Simulation summary

half-Heusler ScRhTe; r²SCAN; structural energy difference, PbFCl prototype minus this structure 220 meV per atom
LiPtBi (F-43m); r²SCAN; structural energy difference, PbFCl prototype minus this structure 25 meV per atom